Compound & Space group & Case & Theory & Remark & Result & lab value \\
\hline
Li2HgS2 & C2/m & - & r2SCAN+rVV10 & - & formation energy -1.0 eV per atom & - \\
Zr5TiO12 & Pc & - & r2SCAN+rVV10 & - & volume 11 Å³ per atom & - \\
(101)-oriented La4Os surface & I41/amd, tetragonal & - & r2SCAN & - & adsorption energy of whole CH4 in r2SCAN -0.13 eV & - \\
MgZn3As4 & P21, monoclinic & - & r2SCAN+rVV10 & - & formation energy -0.3 eV per atom & - \\
(001)-oriented BiInSe2 surface & P21/m, monoclinic & - & r2SCAN+rVV10 & - & ionization energy 4.1 eV & - \\
α-yttrium trialuminide & - & - & r2SCAN with the RPA's correction & - & mean energy of a set of vacancies with the RPA's correction 1.56 eV & - \\
AgAl7F24 & P-1, triclinic & - & r2SCAN0 & the magnetic order is undecided & largest atomic moment 1.16 μB; magnetisation 0.07 T; lead of parallel spins over the best other order 0.0 meV per magnetic atom & - \\
MoO3 & I23 & - & r2SCAN+U & - & density 4.47 g/cm³; energy above competing phases -35 meV/atom & MoO3 (Pnma): density 4.7 g/cm³ (298 K) \\
ScZrCo2Si2 & Pmc21, orthorhombic & - & r2SCAN & - & mean energy of a set of vacancies 2.46 eV & - \\
(001)-oriented Rb2Ti2Nb5O10 surface & I4/mmm, tetragonal & - & r2SCAN & - & surface energy 0.2 J/m² & - \\
cerium(III) phosphate (CePO4) & P21/c, monoclinic & (110) surface plane, on: cation & r2SCAN+U & - & adsorption energy of H2O on a metal or metalloid ion -0.88 eV; adsorption energy of NH3 on a metal or metalloid ion -0.92 eV; adsorption energy of H2O on a metal or metalloid ion less that of NH3 0.04 eV & - \\
Y10Rh3Pd27 & I4/m & - & PBEsol & the magnetic order is undecided & magnetic moment 0.0 μB per atom & - \\
PbSn2I6 & P-31m, trigonal & Tl atom occupying a Pb lattice site & the study of a defect (r2SCAN+rVV10, against HSE06's band edges, with one trapped carrier's self-interaction removed) & - & defect's formation energy in mid-gap, under the growth that favours it 0.24 eV & - \\
InGaN2 & P-4, tetragonal & - & r2SCAN & - & formation energy -0.3 eV per atom & - \\
(0001)-oriented Hf35TlSn3GeC28Sb10 surface & R3, rhombohedral & - & RPBE & - & adsorption energy of H by RPBE -0.04 eV; adsorption energy of OH by RPBE 0.19 eV; adsorption energy of H less that of OH by RPBE -0.23 eV & - \\
ZnHfN2 & P3m1 & neutral Hf vacancy, Hf-rich & r2SCAN & - & formation energy 10.4 eV & - \\
Bi3Zn2Ta3O14 & R-3m, rhombohedral & - & r2SCAN+U, scaled to measurement & - & energy of Mn²⁺'s emission from r2SCAN+U 1.68 eV & - \\
AgAu2Al3O6 & Cmcm, orthorhombic & - & HSE06 & - & calculated band gap 2.2 eV & - \\
K5(CN2)2Br & I4/mmm & - & r2SCAN+rVV10 & - & hole self-trapping energy 0.41 eV; depth of the self-trapped hole's level 1.12 eV & - \\
Pd5InTe2 & I4/mmm & - & r2SCAN & - & formation energy -0.3 eV per atom & - \\
Ba2CaZrH2O4 & P4/mbm, tetragonal & - & HSEsol & - & magnetic moment 0.0 μB per atom & - \\
HgZnIn2Ga2Sn2As2P6 & P1, triclinic & - & a fit to the RPA's screening (on r2SCAN's bands) & - & inverse range of the screening 1.20 Å⁻¹ & - \\
LiAg2SbS4 & I-4, tetragonal & - & r2SCAN+rVV10 & - & density 4.29 g/cm³; energy above competing phases 23 meV/atom; cohesive energy 3.30 eV/atom & - \\
Ti2CuGa5 & P4/mmm, tetragonal & - & r2SCAN & - & formation energy -0.4 eV per atom & - \\
(001)-oriented Ti4WGe5Sb5 surface & P4/n, tetragonal & - & RPBE & - & adsorption energy of H by RPBE 0.12 eV; adsorption energy of OH by RPBE 0.33 eV; adsorption energy of H less that of OH by RPBE -0.21 eV & - \\
Sm2Ni2In & Cmmm, orthorhombic & - & r2SCAN & - & volume 21 Å³ per atom & - \\
MnGa3Nb11WO36 & P1 & - & r2SCAN & - & bulk modulus 100 GPa & - \\
Sc17TaMo2TcO36 & P1 & (001) surface & r2SCAN & - & surface energy 0.8 J/m² & - \\
Cs4ZnSe3 & P-1, triclinic & - & G0W0@r2SCAN (with r2SCAN's spin-orbit coupling added) & - & calculated least direct gap by G0W0 with spin-orbit coupling 3.57 eV; calculated excess of the least direct gap over the band gap by G0W0 with spin-orbit coupling 0.00 eV & - \\
(110)-oriented FeCo5Al4 surface & P4/mmm, tetragonal & - & r2SCAN & on (110), O next to Al and Co, H to Co & energy of H2O's fragments side by side in r2SCAN -1.44 eV & - \\
SrAlSnN3 & Pmc21, orthorhombic & - & HSE06 & - & calculated band gap 2.4 eV & - \\
Mn2FeN3 & C2/c & - & r2SCAN & - & shear modulus 75 GPa; Young's modulus 197 GPa & - \\